With r2SCAN+rVV10, we obtain for VWS2Se2 (P-6m2, No. 187) a total magnetic moment per atom of 0.16 μ_B/atom. Calculations on GdOBr (P4/nmm, No. 129) (under biaxial strain of -3% in the (001) plane, other dimensions fixed) with TPSS yield a total magnetic moment per atom of 2.33 μ_B/atom. With r2SCAN meta-GGA, we obtain for TiHI (P63/mmc, No. 194) a total magnetic moment per atom of 0.67 μ_B/atom. Calculations on Mn3Ca2O8 (C2/m, No. 12) with r2SCAN meta-GGA yield a total magnetic moment per atom of 0.69 μ_B/atom. Calculations on RbTl2CrF6 (Fm-3m) with r2SCAN meta-GGA yield a total magnetic moment per atom of 0.30 μ_B/atom. With RPBE, we obtain for magnetite (Fe3O4) a total magnetic moment per atom of 0.57 μ_B/atom. When it is measured, the saturation moment per atom is 0.586 μB (inverse spinel, low temperature). Calculations on CrVPr2O6 (P4/mmm, No. 123) with DFT (PBE) yield a total magnetic moment per atom of 0.89 μ_B/atom. With DFT (PBE), we obtain for CoAgK2F6 (Fm-3m, No. 225) (under biaxial strain of +1% in the (001) plane, other dimensions fixed) (remark: doubtful: the cells may differ in a second way, such as a distortion that only some of them made, so their differences needn't come from the stated change) a total magnetic moment per atom of 0.33 μ_B/atom. With PBE+D3(BJ), we obtain for rutile MnO2 (remark: not the ground state) a total magnetic moment per atom of 1.00 μ_B/atom. With DFT (PBE), we obtain for CoNi2Cu4 (Imm2) (+1.5% uniaxial strain along [010]) a total magnetic moment per atom of 0.32 μ_B/atom. With r2SCAN+rVV10, we obtain for VS2 (R3m, No. 160) a total magnetic moment per atom of 0.31 μ_B/atom. With r2SCAN meta-GGA, we obtain for TaFeO4 (C2/m, No. 12) a total magnetic moment per atom of 0.83 μ_B/atom. With DFT (PBE), we obtain for Cu8Cr6Be15 (Fm-3m, No. 225) a total magnetic moment per atom of 0.00 μ_B/atom. With r2SCAN meta-GGA, we obtain for FeCa2O3F (P4/nmm, No. 129) a total magnetic moment per atom of 0.00 μ_B/atom. Calculations on PdCo (P3m1, No. 156) with DFT (PBEsol) yield a total magnetic moment per atom of 1.07 μ_B/atom. When PdCo (phase not stated) is measured, the saturation moment per atom is 1.16 μB. With revPBE, we obtain for TiWHf2O8 (Pm, No. 6) (under biaxial strain of -2.4% in the (001) plane, other dimensions fixed) a total magnetic moment per atom of 0.04 μ_B/atom. Calculations on MnNiAgIn (P4mm) with DFT (PBE) (remark: not the ground state) yield a total magnetic moment per atom of 0.96 μ_B/atom. With TPSS, we obtain for PdCoPt (P3m1, No. 156) a total magnetic moment per atom of 0.87 μ_B/atom. With HSE06 hybrid DFT, we obtain for ilmenite-type NiMnO3 (remark: not the ground state) a total magnetic moment per atom of 1.00 μ_B/atom. When it is measured, the saturation moment per atom is 0.088 μB (298 K, room temperature, not ground state). Calculations on CrCuC2O6 (R-3, No. 148) with PBE+U yield a total magnetic moment per atom of 0.30 μ_B/atom. With r2SCAN meta-GGA, we obtain for HfNi3Cs2F12 (R-3m, No. 166) a total magnetic moment per atom of 0.11 μ_B/atom. Calculations on AlFeBi2O6 (R3, No. 146) (+1.5% equibiaxial strain in (0001)) with B3LYP yield a total magnetic moment per atom of 0.50 μ_B/atom. Calculations on CuNi3 (I4/mmm, No. 139) with DFT (PBEsol) yield a total magnetic moment per atom of 0.40 μ_B/atom. With PBE+U, we obtain for Ag2MnOF4 (Cmcm) a total magnetic moment per atom of 0.54 μ_B/atom. With DFT (PBE), we obtain for MnSnNBi (P3m1, No. 156) (remark: not the ground state) a total magnetic moment per atom of 0.96 μ_B/atom. Calculations on EuB2Se4 (R-3) with PBE+U yield a total magnetic moment per atom of 1.00 μ_B/atom. Calculations on Pt4NiCoRu2 (R-3m, No. 166) (in the Ru2CoNiAl4 lattice) with DFT (PBE) yield a total magnetic moment per atom of 0.36 μ_B/atom. Calculations on 4H-MnBaO3 (under biaxial strain of +3% in the (11-20) plane, other dimensions fixed) with DFT (PBEsol) (remark: not the ground state) yield a total magnetic moment per atom of 0.60 μ_B/atom. Calculations on Mn5V5Si6 (P31m, No. 157) (in the Nb5Mn5Si6 lattice) with DFT (PBE) yield a total magnetic moment per atom of 0.77 μ_B/atom. Calculations on Ni5Pd4Fe2Mn (Pmm2, No. 25) (under biaxial strain of +2.4% in the (100) plane, other dimensions fixed) with DFT (PBEsol) yield a total magnetic moment per atom of 1.18 μ_B/atom. With PBE+U, we obtain for GdIr2Cd2Al8 (Cmcm) a total magnetic moment per atom of 0.00 μ_B/atom. With PBE+U, we obtain for V2K2B2O7 (P-31c, No. 163) a total magnetic moment per atom of 0.00 μ_B/atom.